Simulation summary

We ran r2SCAN, with a whole hole on Ag2GaBS4 (I-4) (element: B, hole: whole) and found that its B K-edge energy at the first inflection point (full core hole) is 192.2 eV, its B K-edge first-peak energy with a full core hole is 192.6 eV, its B K-edge XANES first-peak cross section (full core hole) is 10.739 Mb and its position of the most intense feature in the boron K-edge spectrum calculated with a full 1s hole is 192.6 eV.
We ran r2SCAN+U+rVV10 on CuMnCl3 (R-3) and found that its density is 3.58 g/cm3 and its formation energy with respect to competing phases is 18 meV atom⁻¹.
When Cs2NiCl5 (P4/mmm) is calculated with r²SCAN, the ΔH_f is -1.59 eV atom⁻¹.
When CrSbO4 (Cmmm) (temperature: 300) is calculated with Boltzmann equation in the hybrid HSE06, the HSE06 mean relative line width of the phonon modes at 300 K from the Peierls-Boltzmann equation is 0.60 % and the relative coherence contribution to the lattice thermal conductivity at 300 K (BTE, HSE06) is 0.00 %.
When Li4Co3Sn3Nb2O16 (Cm) is calculated with r2SCAN+U, the ΔH_f is -2.15 eV atom⁻¹.
When WRh2Zn (Fm-3m) is calculated with r²SCAN, the ΔH_f is -0.11 eV atom⁻¹.
We ran r2SCAN's bands fitted to HSE06's (with spin-orbit coupling) on BaSiP2 (C2/c) and found that its HSE06 band gap of the underlying bands, including spin–orbit coupling is 1.42 eV.
When a Ga2GeO5(112) slab (I41/amd) is calculated with r²SCAN, the E_surf is 1.13 J m⁻².